compound  system  functional  r(O–H) (newly formed bond, product) [angstrom]
α-cristobalite SiO2(101) surface with 4.9 single silanols/nm²  etch step (*O)Si(CH3)3 + HF(g) + H2O(g) → *OH + H2O(g) + SiF(CH3)3(g) (HF breaking the last Si-O back bond, with H2O as the proton's relay), simulation cell of 1.63 nm²  r2SCAN+rVV10  0.97